Simulation summary

AlCo2RuC (P4/mmm); LDA; mean density of states in a window of roughly ±0.4 eV centred on EF 0.706 states/eV per atom; spin polarization ratio near the Fermi energy -2.37 %; highest spin magnetic moment among all atomic sites 0.065 μ_B
La4Ge3 (I-43d), point defect Bi_Ge, 1 in 12; SCAN (remark: doubtful: it includes the strain energy of another functional's geometry); ΔE_sub -0.29 eV
β-HgS (F-43m), point defect Mn_Hg, 1 in 16; PET-OMat-S+D3(BJ) (machine-learned potential); ΔE_sub -0.98 eV
Sn3Ge4Se2Te5 (Cm), point defect Sb_Ge (site 1 of 4), 25% Sb; r²SCAN; lattice parameter a 7.798 angstrom; lattice parameter b 4.434 angstrom; c lattice constant 24.15 angstrom; avg. dopant–NN distance (6 neighbors) 3.093 angstrom; ΔV_atom/V_atom 2.300 %